{"formula": "unsupported 7-cation-layer Hf0.5Zr0.5O2 (112) slab cleaved from the tetragonal P42/nmc phase", "case": "indices based on a 3.6 × 3.6 × 5.2 Å unit cell, layered Hf/Zr ordering, bare surfaces", "xc": "r2SCAN on r2SCAN+rVV10 geometries", "remark": "not checked against measurements; the film left that phase as it relaxed, and what it became depends on the search", "excess energy per surface area (mean of both faces, relative to the crystal) [J/m²]": 1.630, "energy relative to the bulk monoclinic (P21/c) phase [meV per cation]": 647.0, "magnitude of the difference between its faces' vacuum levels [eV]": 0.01}
{"formula": "unsupported 8-cation-layer ZrO2 (100) slab cleaved from the tetragonal P42/nmc phase", "case": "planes indexed in a 3.6 × 3.6 × 5.2 Å lattice, strained by -3% along both in-plane axes, bare surfaces", "xc": "HSE06 on r2SCAN+rVV10 geometries", "remark": "not checked against measurements; the film left that phase as it relaxed, and what it became depends on the search", "excess energy per surface area (mean of both faces, relative to the equally strained crystal) [J/m²]": 1.126, "energy relative to the bulk monoclinic (P21/c) phase without strain [meV per cation]": 459.2, "magnitude of the difference between its faces' vacuum levels [eV]": 0.01}
{"formula": "a free-standing (010) film of 2 cation layers cut from polar orthorhombic (Pca21) HfO2", "case": "polar axis c, with 2 × (O replaced by 2 F) on each face per 26 Å² cell", "xc": "PBEsol on r2SCAN+rVV10 geometries", "remark": "not checked against measurements; the film left that phase as it relaxed, and what it became depends on the search", "excess energy per surface area (mean of both faces, relative to the crystal and free HF and H2O at 0 K) [J/m²]": -1.343, "energy relative to the bulk monoclinic (P21/c) phase and free HF and H2O at 0 K [meV per cation]": -1043.2, "energy change from the bare film (per O replaced by 2 F, taking up HF and giving off H2O, negative if favorable) [eV]": -2.576, "magnitude of the difference between its faces' vacuum levels [eV]": 0.00}